Calculated properties

Task: estimate the MACE-MPA-0 (machine-learned potential) result for ScZn3InO6 in R3m.
Answer: formation energy per atom -2.0 eV/atom

Task: estimate the PBEsol result for K2TiRuC6 in Fm-3m.
Answer: formation energy per atom 1.6 eV/atom

Q: What does PET-OMAD-S (machine-learned potential) give for CsBe4As3 in P4/mmm?
A: The formation energy per atom is -0.3 eV/atom.

Q: What does WC give for MgHgS2 in R3m?
A: The formation energy per atom is -0.8 eV/atom.